Task: estimate the ωB97M-V/SMD//B3LYP-D4 result for the Sn-N bond-breaking reaction in wet etching of an oxidized tin nitride surface (modeled as the cluster Sn(OH)3-NHSn(OH)3) by aqueous HCl (3 further explicit waters, etchant at 1 mol/L, its parts already together, a path on which the metal first binds the new group) (remark: this method missed its lab check; the metal has fewer neighbors than in many solids, so may react far more easily than its film; the metal may hold too few waters; ωB97M-V's barriers on metals are below measured ones; forms with a further bridge, which can be much lower, were left out).
Answer: free energy of activation ΔG_act (25 °C, max. rise from reactants or any prior minimum) 71.0 kJ mol⁻¹ and log10(k_Eyring/s⁻¹) per bond at 25 °C with 1 mol/L pre-associated etchant 0.4

Task: estimate the r2SCAN-D4/SMD//B3LYP-D4 result for the Si(CH2CH2CF3)(CH3)2-OSiH3 cluster (model of a silylated oxide or low-k film) undergoing Si-O bond scission by water in aqueous solution (3 further explicit waters, in pure water, an alternative to the lowest path found, direct path with no adduct) (remark: this method missed its lab check).
Answer: free energy of activation ΔG_act (25 °C, max. rise from reactants or any prior minimum) 134.6 kJ mol⁻¹

Task: estimate the r2SCAN-D4/SMD//B3LYP-D4 result for the cleavage of the SiF2-O Si-O bond in ring SiF2O(SiH2O) (strained-SiO2 cluster model) by HF in the presence of H3O⁺, in water (3 further explicit waters, etchant at 1 mol/L, its parts already together, associative path) (remark: this method missed its lab check; rough, as its top isn't a saddle).
Answer: free energy of activation ΔG_act (25 °C, max. rise from reactants or any prior minimum) 32.2 kJ mol⁻¹ and log10(k_Eyring/s⁻¹) per bond at 25 °C with 1 mol/L pre-associated etchant 7.1

Q: What does LC-ωPBE-D3(BJ)/SMD//B3LYP-D4 give for the aqueous cleavage of the Si-O bond of Si(CH=CH2)(CH3)2-OSiH3 (a cluster model of a silylated oxide or low-k film) by water (3 further explicit waters, in pure water, an alternative to the lowest path found, associative path) (remark: this method missed its lab check)?
A: The free energy of activation ΔG_act (25 °C, max. rise from reactants or any prior minimum) is 139.7 kJ mol⁻¹.

Q: What does LC-ωPBE-D3(BJ)/SMD//B3LYP-D4 give for HF/H3PO4-mediated aqueous cleavage of the Si-O bond, borosilicate glass cluster model Si(OH)3-OB(OH)2 (3 further explicit waters, etchant at 1 mol/L, its parts already together, an alternative to the lowest path found, associative path) (remark: this method missed its lab check)?
A: The free energy of activation ΔG_act (25 °C, max. rise from reactants or any prior minimum) is 66.4 kJ mol⁻¹.

Q: What does ωB97M-V/SMD//B3LYP-D4 give for the aqueous cleavage of the Si-Si bond of Si(OH)3-SiF3 (a cluster model of silicon) by OH⁻ (3 further explicit waters, etchant at 1 mol/L, an alternative to the lowest path found, associative path) (remark: this method missed its lab check)?
A: The free energy of activation ΔG_act (25 °C, max. rise from reactants or any prior minimum) is 74.7 kJ mol⁻¹.

Task: estimate the ωB97M-V/C-PCM//B3LYP-D4 result for the aqueous cleavage of the Si-Br bond of Si(SiH3)3-Br (a cluster model of silicon after a halogen's etch) by HF2⁻ (1 further explicit water, etchant at 1 mol/L, associative path) (remark: this method missed its lab check; rough, as its top isn't a saddle; with so few waters the barrier may be far off).
Answer: free energy of activation ΔG_act (25 °C, max. rise from reactants or any prior minimum) 31.7 kJ mol⁻¹ and log10(k_Eyring/s⁻¹) per bond at 25 °C with 1 mol/L etchant 7.2

Q: What does PBE0-D3(BJ)/SMD//B3LYP-D4 give for the reaction of the HF2⁻ anion with Zr(OH)3–OZr(OH)3 (model compound for ZrO2) that cleaves the Zr–O linkage in water (3 further explicit waters, etchant at 1 mol/L, an alternative to the lowest path found, a path on which the metal first binds the new group) (remark: this method missed its lab check; the metal has fewer neighbors than in many solids, so may react far more easily than its film; the metal may hold too few waters; ωB97M-V's barriers on metals are below measured ones; forms with a further bridge, which can be much lower, were left out)?
A: The free energy of activation ΔG_act (25 °C, max. rise from reactants or any prior minimum) is 47.8 kJ mol⁻¹.

Task: estimate the ωB97M-V/SMD//B3LYP-D4 result for the aqueous cleavage of the Zn-O bond of Zn(OH)(H2O)2-OZn(OH)(H2O)2 (a cluster model of an oxide of In, Ga, Zn or Sn, such as IGZO or ITO) by oxalic acid (3 further explicit waters, etchant at 1 mol/L, a path on which the metal first binds the new group) (remark: this method missed its lab check; the metal has fewer neighbors than in many solids, so may react far more easily than its film; the metal may hold too few waters; ωB97M-V's barriers on metals are below measured ones; forms with a further bridge, which can be much lower, were left out).
Answer: free energy of activation ΔG_act (25 °C, max. rise from reactants or any prior minimum) 38.2 kJ mol⁻¹ and log10(k_Eyring/s⁻¹) per bond at 25 °C with 1 mol/L etchant 6.1

Task: estimate the ωB97M-V/SMD//B3LYP-D4 result for water-induced Si-C bond scission in the SiF3-CH2Si(OH)3 cluster model of SiC or SiCO in aqueous solution (3 further explicit waters, in pure water, an alternative to the lowest path found, associative path) (remark: this method missed its lab check).
Answer: free energy of activation ΔG_act (25 °C, max. rise from reactants or any prior minimum) 156.0 kJ mol⁻¹

Task: estimate the ωB97M-V/C-PCM//B3LYP-D4 result for aqueous Si–H hydrolysis on silicon with NH3 as promoter (cluster model: SiH2(SiH3)-H) (3 further explicit waters, etchant at 1 mol/L, associative path) (remark: this method missed its lab check).
Answer: free energy of activation ΔG_act (25 °C, max. rise from reactants or any prior minimum) 92.8 kJ mol⁻¹ and log10(k_Eyring/s⁻¹) per bond at 25 °C with 1 mol/L etchant -3.5

Task: estimate the PBE0-D3(BJ)/SMD//B3LYP-D4 result for the aqueous cleavage of the Si-C bond of Si(OH)3-CF3 (a cluster model of a low-k film, as made or after a plasma) by water (3 further explicit waters, in pure water, an alternative to the lowest path found, associative path) (remark: this method missed its lab check).
Answer: free energy of activation ΔG_act (25 °C, max. rise from reactants or any prior minimum) 99.3 kJ mol⁻¹

Task: estimate the r2SCAN-D4/SMD//B3LYP-D4 result for the aqueous cleavage of the Ga-O bond of Ga(OH)2(H2O)-OZn(OH)(H2O)2 (a cluster model of an oxide of In, Ga, Zn or Sn, such as IGZO or ITO) by HF with H3O⁺ (3 further explicit waters, etchant at 1 mol/L, its parts already together, a path on which the metal first binds the new group) (remark: this method missed its lab check; the metal has fewer neighbors than in many solids, so may react far more easily than its film; the metal may hold too few waters; ωB97M-V's barriers on metals are below measured ones; forms with a further bridge, which can be much lower, were left out).
Answer: free energy of activation ΔG_act (25 °C, max. rise from reactants or any prior minimum) 34.1 kJ mol⁻¹ and log10(k_Eyring/s⁻¹) per bond at 25 °C with 1 mol/L pre-associated etchant 6.8

Task: estimate the DLPNO-CCSD(T)/CBS//B3LYP-D4 plus ωB97M-V/SMD solvation result for the aqueous cleavage of the Si-N bond of Si(OH)3-NHSiH3 (a cluster model of silicon nitride) by acid hydrolysis with H3O⁺ (no further explicit waters, etchant at 1 mol/L, associative path) (remark: this method missed its lab check; with so few waters the barrier may be far off; ωB97M-V's Si-N barriers are far below those from measured etch rates).
Answer: free energy of activation ΔG_act (25 °C, max. rise from reactants or any prior minimum) 57.0 kJ mol⁻¹ and log10(k_Eyring/s⁻¹) per bond at 25 °C with 1 mol/L etchant 2.8

Task: estimate the ωB97M-V/C-PCM//B3LYP-D4 result for the aqueous cleavage of the Sn-O bond of Sn(OH)3-OIn(OH)2(H2O) (a cluster model of an oxide of In, Ga, Zn or Sn, such as IGZO or ITO) by H2O2 (keeping its O-O bond) (3 further explicit waters, etchant at 1 mol/L, a path on which the metal first binds the new group) (remark: this method missed its lab check; the metal has fewer neighbors than in many solids, so may react far more easily than its film; the metal may hold too few waters; ωB97M-V's barriers on metals are below measured ones; forms with a further bridge, which can be much lower, were left out).
Answer: free energy of activation ΔG_act (25 °C, max. rise from reactants or any prior minimum) 53.8 kJ mol⁻¹ and log10(k_Eyring/s⁻¹) per bond at 25 °C with 1 mol/L etchant 3.4

Q: What does LC-ωPBE-D3(BJ)/SMD//B3LYP-D4 give for the aqueous oxidation of the Ge-Ge bond of Ge(OGeH3)(GeH3)2-GeH3 (a cluster model of germanium under its native oxide) by H2O2 (3 further explicit waters, etchant at 1 mol/L, one-step oxidation) (remark: this method missed its lab check; ωB97M-V's barriers for Ge and SiGe are far above those from measured etch rates)?
A: The free energy of activation ΔG_act (25 °C, max. rise from reactants or any prior minimum) is 172.0 kJ mol⁻¹ and the log10(k_Eyring/s⁻¹) per bond at 25 °C with 1 mol/L etchant is -17.3.

Q: What does LC-ωPBE-D3(BJ)/SMD//B3LYP-D4 give for the scission of the Si-N bond of SiF3-NHSiF3 (a Si3N4 model cluster) by OH⁻ in aqueous solution (3 further explicit waters, etchant at 1 mol/L, associative path) (remark: this method missed its lab check; ωB97M-V's Si-N barriers are far below those from measured etch rates)?
A: The free energy of activation ΔG_act (25 °C, max. rise from reactants or any prior minimum) is 80.3 kJ mol⁻¹ and the log10(k_Eyring/s⁻¹) per bond at 25 °C with 1 mol/L etchant is -1.3.

Q: What does LC-ωPBE-D3(BJ)/SMD//B3LYP-D4 give for water-induced Si–Si bond scission in the Si(SiH3)(OH)2-SiH3 cluster model of silicon in aqueous solution (1 further explicit water, in pure water, an alternative to the lowest path found, direct path with no adduct) (remark: this method missed its lab check)?
A: The free energy of activation ΔG_act (25 °C, max. rise from reactants or any prior minimum) is 131.7 kJ mol⁻¹.

Q: What does PBE0-D3(BJ)/SMD//B3LYP-D4 give for the aqueous cleavage of the Si-H bond of Si-H on the dimer of a nine-atom cage cut from Si(100) and capped with H (a cluster model of silicon) by acid hydrolysis with H3O⁺ (3 further explicit waters, etchant at 1 mol/L, direct path with no adduct) (remark: this method missed its lab check; probably too high, as the hydronium must stay beside the bond)?
A: The free energy of activation ΔG_act (25 °C, max. rise from reactants or any prior minimum) is 163.2 kJ mol⁻¹ and the log10(k_Eyring/s⁻¹) per bond at 25 °C with 1 mol/L etchant is -15.8.

Task: estimate the LC-ωPBE-D3(BJ)/SMD//B3LYP-D4 result for the water-phase oxidation of Ge-H in the SiGe model cluster GeH(SiH3)2-H by H2O2 with NH3 (3 further explicit waters, etchant at 1 mol/L, its parts already together, one-step oxidation) (remark: this method missed its lab check; B3LYP-D4 and ωB97M-V disagree, so the saddle may be misplaced; ωB97M-V's barriers for Ge and SiGe are far above those from measured etch rates).
Answer: free energy of activation ΔG_act (25 °C, max. rise from reactants or any prior minimum) 173.5 kJ mol⁻¹ and log10(k_Eyring/s⁻¹) per bond at 25 °C with 1 mol/L pre-associated etchant -17.6

Task: estimate the ωB97M-V/SMD//B3LYP-D4 result for the aqueous oxidation of the Ge-Si bond of Ge(OH)2F-SiH3 (a cluster model of SiGe) by peracetic acid (3 further explicit waters, etchant at 1 mol/L, multistep oxidation) (remark: this method missed its lab check; ωB97M-V's barriers for Ge and SiGe are far above those from measured etch rates).
Answer: free energy of activation ΔG_act (25 °C, max. rise from reactants or any prior minimum) 66.8 kJ mol⁻¹, log10(k_Eyring/s⁻¹) per bond at 25 °C with 1 mol/L etchant 1.1 and log_10 of the second-order transition-state theory rate constant per bond in M⁻¹ s⁻¹ (25 °C, dilute limit) 1.1

Q: What does LC-ωPBE-D3(BJ)/SMD//B3LYP-D4 give for the aqueous oxidation of the Ge-H bond of GeH3-H by ClO⁻ (3 further explicit waters, etchant at 1 mol/L, one-step oxidation) (remark: this method missed its lab check; B3LYP-D4 and ωB97M-V disagree, so the saddle may be misplaced; only the oxidant's O transfer was searched, and its Cl transfer may be much faster; ωB97M-V's barriers for Ge and SiGe are far above those from measured etch rates)?
A: The free energy of activation ΔG_act (25 °C, max. rise from reactants or any prior minimum) is 160.7 kJ mol⁻¹ and the log10(k_Eyring/s⁻¹) per bond at 25 °C with 1 mol/L etchant is -15.4.

Q: What does PBE0-D3(BJ)/SMD//B3LYP-D4 give for the oxidative attack of H2O2 on the Cd–S bond of the Cd(OH)(H2O)2–SH cluster model of CdS in water (3 further explicit waters, etchant at 1 mol/L, a second alternative to the lowest path found, multistep oxidation) (remark: this method missed its lab check; a structure keeps a stray imaginary mode; the metal has fewer neighbors than in many solids, so may react far more easily than its film; the metal may hold too few waters; ωB97M-V's barriers on metals are below measured ones)?
A: The free energy of activation ΔG_act (25 °C, max. rise from reactants or any prior minimum) is 117.4 kJ mol⁻¹.

Task: estimate the LC-ωPBE-D3(BJ)/SMD//B3LYP-D4 result for the HF-induced splitting of the Si–N bond in a water-solvated silicon nitride cluster (SiF3-NHSiH3) (2 further explicit waters, etchant at 1 mol/L, associative path) (remark: this method missed its lab check; rough, as its top isn't a saddle; ωB97M-V's Si-N barriers are far below those from measured etch rates).
Answer: free energy of activation ΔG_act (25 °C, max. rise from reactants or any prior minimum) 48.1 kJ mol⁻¹ and log10(k_Eyring/s⁻¹) per bond at 25 °C with 1 mol/L etchant 4.4

Q: What does r2SCAN-D4/SMD//B3LYP-D4 give for the wet-etch reaction in which aqueous HF2⁻ breaks the Ge-Ge bond of germanium modeled as a Ge(GeH3)(OH)2-GeH3 cluster (4 further explicit waters, etchant at 1 mol/L, associative path) (remark: this method missed its lab check; ωB97M-V's barriers for Ge and SiGe are far above those from measured etch rates)?
A: The free energy of activation ΔG_act (25 °C, max. rise from reactants or any prior minimum) is 102.6 kJ mol⁻¹ and the log10(k_Eyring/s⁻¹) per bond at 25 °C with 1 mol/L etchant is -5.2.

Task: estimate the ωB97M-V/SMD//B3LYP-D4 result for the scission of the Si-N bond of Si(NH2)2(OH)-NHSiH3 (a Si3N4 model cluster) by HF2⁻ in aqueous solution (4 further explicit waters, etchant at 1 mol/L, associative path) (remark: this method missed its lab check; probably overstates the barrier, as another protonated group would leave first; ωB97M-V's Si-N barriers are far below those from measured etch rates).
Answer: free energy of activation ΔG_act (25 °C, max. rise from reactants or any prior minimum) 72.5 kJ mol⁻¹, log10(k_Eyring/s⁻¹) per bond at 25 °C with 1 mol/L etchant 0.1 and log_10 of the second-order transition-state theory rate constant per bond in M⁻¹ s⁻¹ (25 °C, dilute limit) 6.0

Task: estimate the LC-ωPBE-D3(BJ)/SMD//B3LYP-D4 result for the reaction of the OH⁻ anion with InCl2(H2O)–OIn(OH)2(H2O) (model compound for In2O3) that cleaves the In–O linkage in water (3 further explicit waters, etchant at 1 mol/L, hydrolysis) (remark: this method missed its lab check; the metal has fewer neighbors than in many solids, so may react far more easily than its film; the metal may hold too few waters; ωB97M-V's barriers on metals are below measured ones; forms with a further bridge, which can be much lower, were left out).
Answer: free energy of activation ΔG_act (25 °C, max. rise from reactants or any prior minimum) 24.9 kJ mol⁻¹ and log10(k_Eyring/s⁻¹) per bond at 25 °C with 1 mol/L etchant 8.4

Q: What does r2SCAN-D4/SMD//B3LYP-D4 give for the aqueous-phase reaction of HF with SiH2(SiH3)-SiH3 (Si cluster model) that breaks the Si-Si bond (4 further explicit waters, etchant at 1 mol/L, an alternative to the lowest path found, associative path) (remark: this method missed its lab check)?
A: The free energy of activation ΔG_act (25 °C, max. rise from reactants or any prior minimum) is 108.6 kJ mol⁻¹.

Task: estimate the PBE0-D3(BJ)/SMD//B3LYP-D4 result for Si-C scission of SiF3-CH2OH by OH⁻ in water, modelling a low-k film before or after plasma exposure (3 further explicit waters, etchant at 1 mol/L, an alternative to the lowest path found, associative path) (remark: this method missed its lab check).
Answer: free energy of activation ΔG_act (25 °C, max. rise from reactants or any prior minimum) 137.6 kJ mol⁻¹

Task: estimate the LC-ωPBE-D3(BJ)/SMD//B3LYP-D4 result for H3PO4-induced splitting of ScCl2(H2O)-NHSc(OH)2(H2O) (ScN model cluster) at its Sc–N bond under aqueous conditions (3 further explicit waters, etchant at 1 mol/L, an alternative to the lowest path found, a path on which the metal first binds the new group) (remark: this method missed its lab check; the metal has fewer neighbors than in many solids, so may react far more easily than its film; the metal may hold too few waters; ωB97M-V's barriers on metals are below measured ones; forms with a further bridge, which can be much lower, were left out).
Answer: free energy of activation ΔG_act (25 °C, max. rise from reactants or any prior minimum) 77.2 kJ mol⁻¹

Task: estimate the DLPNO-CCSD(T)/CBS//B3LYP-D4 plus ωB97M-V/SMD solvation result for F⁻-induced rupture of the Si–Si bond in the model silicon cluster SiF3-SiH3 in water with NH4⁺ present (3 further explicit waters, etchant at 1 mol/L, its parts already together, associative path) (remark: this method missed its lab check).
Answer: free energy of activation ΔG_act (25 °C, max. rise from reactants or any prior minimum) 85.4 kJ mol⁻¹ and log10(k_Eyring/s⁻¹) per bond at 25 °C with 1 mol/L pre-associated etchant -2.2

Task: estimate the LC-ωPBE-D3(BJ)/SMD//B3LYP-D4 result for the aqueous oxidation of the Si-Sb bond of SiH2(OH)-SbH2 (a cluster model of antimony-doped silicon) by peracetic acid with HF (3 further explicit waters, etchant at 1 mol/L, its parts already together, one-step oxidation) (remark: this method missed its lab check).
Answer: free energy of activation ΔG_act (25 °C, max. rise from reactants or any prior minimum) 73.2 kJ mol⁻¹ and log10(k_Eyring/s⁻¹) per bond at 25 °C with 1 mol/L pre-associated etchant 0.0